hafnium zirconium oxide HfZrO4 (space group Pc, no. 7), Ti_Hf–Y_Hf, polar orthorhombic phase, Hf and Zr in alternate (001) planes, charge 0, spin 1/2, about C1 symmetry, nucleus: Zr with 7 O at 2.03 to 2.29 Å, 2.27 Å from the atom with the most spin / PBEsol on HSE06 geometries (remark: not checked against measurements; a lower, rearranged state exists) / CQ(⁹¹Zr): -32.9 MHz
monoclinic ZrO2 (space group P21/c, no. 14), Ga_Zr–Vac_O, charge +2, spin 1/2, on the O site with 3 Zr at a mean 2.09 Å, about C1 symmetry, nucleus: Zr with 7 O at 2.03 to 2.68 Å, 2.68 Å from the atom with the most spin / HSE06 / CQ(⁹¹Zr): -68.0 MHz / η_EFG: 0.18 / local spin population from Voronoi analysis: -0.005 electrons / atomic s spin population ρs (PAW sphere): -0.001 electrons / d-orbital spin population in the atom's PAW sphere: -0.002 electrons
ferroelectric orthorhombic HfO2, Si_Hf–Zr_Hf, charge -1, spin 1/2, about C1 symmetry, nucleus: Zr with 7 O at 2.06 to 2.26 Å, part of the defect, 3.26 Å from the atom with the most spin / HSE06 (remark: the electron may be partly the host's own) / CQ(⁹¹Zr): 26.5 MHz / η_EFG: 0.50 / local spin population from Voronoi analysis: 0.006 electrons / d-orbital spin population in the atom's PAW sphere: 0.005 electrons
wurtzite AlN (space group P63mc), Zr on Al's site next to interstitial N, charge -1, spin 1/2, about C1 symmetry, nucleus: Zr with 5 N at 2.04 to 2.13 Å, part of the defect, 2.04 Å from the atom with the most spin / PBEsol on HSE06 geometries (remark: this charge is never the stable one) / CQ(⁹¹Zr): -48.0 MHz / local spin population from Voronoi analysis: 0.003 electrons